At the DFT (r2SCAN) level, the (010) surface of PdAuBi4 (space group P21/c) (10.2 Å film) shows a D(E) averaged from about 0.2 eV below to about 0.2 eV above EF of 0.390 states/eV per atom. According to DFT (r2SCAN), a barium dopant on a lanthanum site in K₂AcLaS₄ (space group P2/m, monoclinic) (substitution level 1/4) has an a-axis length of 7.611 Å, a b lattice parameter of 4.400 Å, a cell parameter along the c axis of 7.771 Å, a mean dopant–neighbour distance over the 6 closest atoms of 3.130 Å and a change in average atomic volume of 1.685 %. According to DFT (r2SCAN), a neutral In vacancy in La2ZnIn (space group P4/mmm) (32-atom cell, from the pure elements) has an energy of formation of 1.68 eV. At the DFT (r2SCAN) level, the (110) surface of MnAuAg (space group I4mm) (11.7 Å film) shows a work function Φ of 4.47 eV. At the OFR2 level, a ZnV₂O₆(110) slab (space group Amm2, orthorhombic) (3.7 Å slab) shows an E_vac − E_VBM of 7.38 eV. According to TASK, a neutral missing arsenic atom (next to 4 Al) in GaAl₃PAs₃ (space group Pmm2, orthorhombic) (supercell size: 32 atoms) has a net μ_spin per cell of 0.988 Bohr magnetons and a largest single-site spin moment (m_max) of 0.118 Bohr magnetons. According to HSE06+D3(BJ), Ta₂Te₂Se (space group C2/m, monoclinic) (remark: doubtful: it includes the strain energy of another functional's geometry) has a formation energy from the elements of -0.57 eV per atom. According to r2SCAN0, a manganese dopant on an antimony site in rhombohedral Sb₂Te₃ (space group R-3m, rhombohedral) (substitution level 1/14) has a largest single-site spin moment (m_max) of 4.508 Bohr magnetons. According to hybrid DFT (HSE06), a RbLiSnF₆(11-20) slab (space group P312, trigonal) (8.1 Å slab) has a computed band gap of 4.59 eV. According to DFT (r2SCAN), a MgPb₂SSe₂(100) slab (space group Imm2, orthorhombic) (8.1 Å slab) has a surface formation energy of 0.42 J m⁻². According to DFT-PBEsol, a neutral missing selenium atom (site 1 of 2) in LaMn₄Se₈ (space group R-3m, rhombohedral) (26-atom supercell, referenced to the pure elements) has an energy of formation of 1.67 eV. At the r2SCAN+rVV10 level, Hf₆MnAs₂ (space group P-62m, hexagonal) shows a D(E) averaged from about 0.4 eV below to about 0.4 eV above EF of 0.619 states/eV per atom, a spin polarization around the Fermi energy of -0.44 % and a largest single-site spin moment (m_max) of 2.542 Bohr magnetons.